The band of the rock of CH3 bonded to Si (mixed with the antisymmetric Si-C stretch of CH3 bonded to Si; the 2nd highest in wavenumber of 3 such; 2 modes per cell) at the reacting site after the step O-H* + SiMe3Cl → O-SiMe3* + HCl on amorphous SiO2 with 4.1 OH per nm² (1.5 nm² cell) was studied in r2SCAN+rVV10 (remark: such values missed their lab check in r2SCAN+rVV10; one small patch, and a learned potential made the glass; the product may have lower forms), where its lower end of the band's harmonic frequency range equals 761 cm-1 and its ω_harm (highest mode of the band) equals 769 cm-1.
The band of the symmetric C-H stretch of CH3 bonded to Si (3 modes per cell) at the reacting site after the step O-H* + SiMe3(NMe2) → O-SiMe3* + HNMe2 on hydroxylated monoclinic HfO2(001), with 7.6 bridging OH per nm² (1.1 nm² cell) was studied in r2SCAN+rVV10 (remark: such values missed their lab check in r2SCAN+rVV10; the product may have lower forms), where its lower end of the band's harmonic frequency range equals 3004 cm-1 and its ω_harm (highest mode of the band) equals 3010 cm-1.
Within r2SCAN+rVV10, the band of the antisymmetric deformation of SiH3 bonded to Ge (2 modes per cell) at the reacting site before the step SiH3* → SiH* + H2(g) (at two bonded surface atoms (Ge-SiH3 and Ge-H)) on otherwise H-passivated (110) surface of Si (cell area 1.3 nm²) is found to have a lower end of the band's harmonic frequency range of 936 cm-1 and an ω_harm (highest mode of the band) of 945 cm-1.
The band of the symmetric C-H stretch of CH3 bonded to Si (3 modes per cell) at the reacting site after the step N-H* + SiMe3(NMe2) → N-SiMe3* + HNMe2 on AlN(10-10) passivated with one NH2 group on every outermost Al and one H atom on every outermost N (cell area 0.9 nm²) was studied in r2SCAN+rVV10 (remark: the product may have lower forms), where its lower end of the band's harmonic frequency range equals 2992 cm-1 and its ω_harm (highest mode of the band) equals 3024 cm-1.
Within r2SCAN+rVV10, the band of the bend of OH bonded to Ga (6 modes per cell) on GaN(10-10) passivated with one OH group on every outermost Ga and one H atom on every outermost N (cell area 1.0 nm²) is found to have a lower end of the band's harmonic frequency range of 893 cm-1 and an ω_harm (highest mode of the band) of 946 cm-1.
Within r2SCAN+rVV10, the band of the bend of GeH bonded to three Ge (6 modes per cell) at the reacting site after the step Si2H6(g) → Si2H5* + H* (at two bonded surface atoms (bare Ge and bare Ge)) on otherwise H-passivated (110) surface of Ge (cell area 1.4 nm²) (remark: the product may have lower forms) is found to have a lower end of the band's harmonic frequency range of 554 cm-1 and an ω_harm (highest mode of the band) of 601 cm-1.
The band of the antisymmetric N-H stretch of NH2 bonded to Si (2 modes per cell) at the reacting site after the step N-H* + Hf(NEtMe)4 → N-Hf(NEtMe)3* + HNEtMe on β-Si3N4(0001) covered with NH2 (6.0 nm⁻²) and NH (6.0 nm⁻²) (cell area 1.5 nm²) was studied in r2SCAN+rVV10 (remark: such values missed their lab check in r2SCAN+rVV10; the product may have lower forms), where its lower end of the band's harmonic frequency range equals 3569 cm-1 and its ω_harm (highest mode of the band) equals 3595 cm-1.
The band of the O-H stretch of OH bonded to two Al (5 modes per cell) at the reacting site after the step O-H* + HfI4 → O-HfI3* + HI on hydroxylated α-Al2O3(0001) surface with 15.3 bridging OH groups per nm² (cell area 1.4 nm²) was studied in r2SCAN+rVV10 (remark: such values missed their lab check in r2SCAN+rVV10; the product may have lower forms), where its lower end of the band's harmonic frequency range equals 3741 cm-1, its ω_harm (highest mode of the band) equals 3799 cm-1, its harmonic IR band position for out-of-plane polarization equals 3767 cm-1 and its harmonic frequency ω as probed by a surface-parallel IR field equals 3754 cm-1.
The band of the antisymmetric Zn-O stretch of O bonded to four Zn (mixed with the skeletal bend at Zn bonded to two F and two O; skeletal bend at Zn bonded to F and three O; 8 modes per cell) on fluorinated wurtzite ZnO(10-10), with 11.9 F per nm² (1.3 nm² cell) was studied in r2SCAN+rVV10 (remark: such values missed their lab check in r2SCAN+rVV10), where its lower end of the band's harmonic frequency range equals 515 cm-1, its ω_harm (highest mode of the band) equals 559 cm-1, its harmonic IR band position for out-of-plane polarization equals 558 cm-1 and its harmonic frequency ω as probed by a surface-parallel IR field equals 516 cm-1.